Simulation summary

1. NiCu₅Au₆ (Immm): r2SCAN Fermi-level density of states g(E_F) in the presence of SOC 0.35 per eV per atom
2. hR24-WB3 (R-3m): r2SCAN Fermi-level density of states g(E_F) in the presence of SOC 0.08 per eV per atom, SOC-corrected cohesive energy 6.84 eV per atom
3. Nd3Cu4Sn4 (Immm): r2SCAN Fermi-level density of states g(E_F) in the presence of SOC 0.21 per eV per atom
4. Hf₃Zr₃IrSb₂ (P-62m): r2SCAN Fermi-level density of states g(E_F) in the presence of SOC 0.60 per eV per atom
5. Sc3SnN2 (P63/mmc): r2SCAN Fermi-level density of states g(E_F) in the presence of SOC 0.21 per eV per atom
6. YIrGe (P-62m): r2SCAN Fermi-level density of states g(E_F) in the presence of SOC 0.28 per eV per atom
7. LaPuN₂ (R-3m): r2SCAN Fermi-level density of states g(E_F) in the presence of SOC 0.37 per eV per atom
8. Ag₅Zn₄Sn (P4/mmm): r2SCAN Fermi-level density of states g(E_F) in the presence of SOC 0.26 per eV per atom
9. BaCuSb₂Te₄ (Cmcm): r2SCAN+rVV10 Fermi-level density of states g(E_F) in the presence of SOC 0.17 per eV per atom
10. Ba₄PtSi₃ (Pmm2): r2SCAN Fermi-level density of states g(E_F) in the presence of SOC 0.49 per eV per atom
11. Au₅In₄Ge (P1): r2SCAN Fermi-level density of states g(E_F) in the presence of SOC 0.33 per eV per atom
12. La2Au3Zn4Sn (P-4m2): r2SCAN Fermi-level density of states g(E_F) in the presence of SOC 0.59 per eV per atom